Calculated properties

When Pd diffusion by exchange with a vacancy in vanadium nitride VN (P6̄m2) (occupying the N lattice site, associated with a missing N atom) is calculated with r2SCAN meta-GGA, the QTAIM charge of Pd in the ground-state configuration is -0.57 e, the Pd magnetic moment in the lowest-energy configuration is 0.05 μB, the defect relaxation volume in the ground state is 12.3 Å^3, the shortest Pd–V interatomic distance in the most stable configuration is 2.24 Å and the shortest Pd–N interatomic distance in the most stable configuration is 2.29 Å.
When interstitial Pd in W2C (P-31m) is calculated with r2SCAN meta-GGA, the q_Bader(Pd) is -0.40 e, the local magnetic moment on Pd is 0 μB, the defect relaxation volume is 14.1 Å^3, the shortest palladium-carbon distance is 2.20 Å and the shortest palladium-tungsten distance is 2.52 Å.
When a Pd interstitial defect in molybdenum carbide Mo₂C (Pbcn) is calculated with r2SCAN meta-GGA, the q_Bader(Pd) is -0.59 e, the local magnetic moment on Pd is 0 μB, the defect relaxation volume is 17.3 Å^3, the shortest palladium-molybdenum distance is 2.32 Å and the shortest palladium-carbon distance is 2.33 Å.
When an Pd atom inserted into amorphous Ru₈₀P₂₀ (inserted into the largest voids, then relaxed, average over sites) is calculated with r2SCAN meta-GGA (remark: a learned potential made the glass), the Q_B(Pd) at the TS of the lowest-E_a hop is -0.19 e, the V_B(Pd) at the TS of the lowest-E_a hop is 14.4 Å^3, the μ(Pd) at the saddle point, lowest-barrier hop is 0 μB and the closest-atom distance from Pd at the transition state of the lowest-barrier diffusion hop is 2.33 Å.